DFT results

[DFT (PBEsol)] MoRu [P4/mmm] (remark: without LO-TO splitting): maximum zone-center phonon frequency (no LO-TO splitting) = 218 1/cm
[PET-MAD-S 1.6 (machine-learned potential)] NaAgClBr [R3m]: incompressibility = 34 GPa
[DFT (PBE)] willemite-II silicon nitride, uniaxially strained by +1.5% along [001]: computed smallest direct gap = 4.179 eV; vs experiment: unstrained Si3N4 (c (cubic), Fd-3m): band gap = 4.8 eV
[DFT (PBE)] TaP [P-6m2] (remark: doubtful: it includes the strain energy of another functional's geometry): E_form = -0.94 eV per atom
[DFT (r2SCAN)] AuTlSe2 [I-4m2], biaxial ε∥ = -1%, (001) plane: computed band gap = 0.00 eV
[DFT (PBE)] zirconium ditelluride, free-standing 2D crystal: computed smallest direct gap = 0.692 eV
[DFT (PBEsol)] Ba4HfO6 [R-3c]: lattice constant a = 10.32 Å, lattice parameter c = 12.85 Å, theoretical density = 6.924 g/cm³, mean NN distance = 2.348 Å, minimum first-shell coordination distance d_min of Hf = 2.116 Å, maximum first-shell bond length around hafnium = 2.116 Å
[DFT (PBEsol)] MgHgBi [F-43m] (remark: doubtful): average electron speed at the Fermi level = 7.844 10⁵ m/s